Within one-shot HSE06 on r2SCAN+rVV10 orbitals and geometries, a freestanding polar orthorhombic (Pmn2_1) HfO2 (011) slab with 5 cation layers (indexed on a 3.4 × 5.1 × 3.8 Å cell, with 1 × (OH⁻ added on the positive face and H⁺ added on the negative face) per 43 Å² cell, faces named by its polarization as cut) (remark: not checked against measurements; the film left that phase as it relaxed, and what it became depends on the search; sensitive to the arrangement of H; the k-mesh can miss a band edge) is found to have an IP of the P+ surface of 6.24 eV, an ionisation energy at the polarisation's negative face of 7.40 eV, an electron affinity (positive polarization face) of 1.17 eV, an electron affinity (EA) on the face with negative polarisation charge of 2.33 eV and a computed bandgap energy (counting any surface states) of 5.07 eV. Within rev-vdW-DF2//r2SCAN+rVV10, H2O adsorption on AlN(10-10) bearing Al–NH2 and N–H terminations, one per top atom (adsorbed as the whole molecule, 1.08 per square nanometre) (remark: not checked against measurements) is found to have an E_ads (negative for stable adsorption) of -0.49 eV. the reaction Al(iPr-amd)* → Al* + iPr-amd* on Co(0001) (iPr-amd: N,N'-diisopropylacetamidinate) was studied in harmonic transition-state theory on r2SCAN+rVV10//rev-vdW-DF2 (remark: the same calculation in rev-vdW-DF2 missed its lab check on barriers; DFT didn't follow the whole path), where its log10 of the rate constant of the forward reaction in s⁻¹ at 200 °C equals -6.4, its log10 of the rate constant of the forward reaction in s⁻¹ at 300 °C equals -3.4, its log10 of the rate constant of the forward reaction in s⁻¹ at 400 °C equals -1.3 and its log10(k_rev/s⁻¹) at 300 °C, per site at unit coverages equals 7.9. CoSi2 (cobalt silicide) (Fm-3m, No. 225) (fluorite phase, relaxed tensile test along [111], constant confining pressure of 8 GPa, σ and ε referenced to the hydrostatically compressed crystal) was studied in r²SCAN (remark: the structure may change to another form before the highest stress; past the first instability in r2SCAN), where its true stress at 25% tensile strain equals 39.4 GPa, its true stress at 27.5% tensile strain equals 41.5 GPa, its true stress at 30% tensile strain equals 43.0 GPa, its true stress at 32.5% tensile strain equals 43.5 GPa and its true stress at 35% tensile strain equals 42.5 GPa. gas-phase negative ion formation via e⁻ + SiHI → SiH + I⁻ was studied in PBE0-D3(BJ)//ωB97X-D3(BJ) (remark: not checked against measurements), where its minimum energy thermochemically required for the reaction at 0 K equals 0.08 eV. C segregated at the Σ9 (114)[1-10] symmetric tilt grain boundary in fcc Cu (Γ = 1/1.08 atoms/nm²) was studied in PBEsol (remark: only its sign in r2SCAN was checked against measurements; the fracture surfaces are metastable), where its Rice-Wang embrittlement energy per solute atom, signed negative for embrittlers and positive for cohesion enhancers, solute at its lowest-energy site on either fracture surface equals -0.50 eV. Within LAK on r2SCAN geometries, an O atom (neighbours Ga at 1.83 Å (which has 4 O), Zn at 2.00 Å (3 O), In at 2.09 Å (4 O); 2.55 Å from the defect) at interstitial H (charge 0; as H on metal; nearest metals In at 1.8 Å, Ga at 3.0 Å, Ga at 3.6 Å, Zn at 3.6 Å and Zn at 4.3 Å) in reduced-density amorphous InGaZnO4 (ρ = 4.75 g cm⁻³) (remark: a learned potential made the glass; the structure isn't a minimum in HSE06; this form is never the stable one in HSE06) is found to have a ¹⁷O isotropic hyperfine coupling constant of -39.0 MHz, a ¹⁷O hyperfine tensor eigenvalue closest to zero of -6.0 MHz, a ¹⁷O hyperfine tensor eigenvalue of second-largest magnitude of -6.0 MHz and a largest-magnitude principal component of the oxygen-17 hyperfine interaction of -105 MHz. Within PBEsol ΔSCF on r2SCAN+rVV10 geometries, a Cl atom (bonded to W) of intact adsorbed WOCl4 on RuAl(110) (clean surface) (θ = 1.00 nm⁻²) (remark: not checked against measurements; at best metastable, as a reacted form is lower; a charge-transfer final state, so the main line may lie higher) is found to have a Cl 2p3/2 CLS vs. W-bonded Cl in gas-phase WOCl4 (WF of the adsorbate-free surface added) of -3.20 eV. the gas-phase dissociative electron attachment e⁻ + Fe(allyl) → Fe + allyl⁻ was studied in B2GP-PLYP-D3(BJ)//ωB97X-D3(BJ) (remark: not checked against measurements; a ground state's spin is unsure), where its minimum energy thermochemically required for the reaction at 0 K equals 0.65 eV. Within r2SCAN+rVV10, substitutional C on the N site at the 180° domain wall lying in the (21-30) plane of wurtzite AlN (IDB* wall with kinks 2½ cells apart that move as it steps, under -2% biaxial strain transverse to the polar axis, one defect of charge -1 per 81 Å² of wall) (remark: not checked against measurements) is found to have a total barrier to moving the same area of domain wall with no defect present of 1.251 eV. C migration at Ir(100) (toward the bulk) (C coverage 1.7 × 10¹⁴ cm⁻², on-surface → subsurface (to 2.15 Å depth), lowest-energy site for each) was studied in BEEF-vdW on rescaled rev-vdW-DF2 geometries (remark: the real surface reconstructs, unlike this one), where its energy barrier for the entire pathway, neglecting zero-point vibrational energy equals 2.46 eV. anatase TiO2 ((001) film clamped to the lattice of SrRuO3, space group P41212) was studied in DD-PBE0 on r2SCAN+rVV10 geometries (remark: not checked against measurements), where its computed bandgap energy equals 3.53 eV.